- diffusion of the pair of substitutional Cu and a vacancy on Ta sites along the (10-13) twin boundary in WC-type TaN: RPBE (remark: not checked against measurements; not relaxed in its magnetic state) lowest-direction migration energy relative to bulk -0.71 eV, migration barrier in the easiest direction minus the bulk's, plus the segregation energy -3.40 eV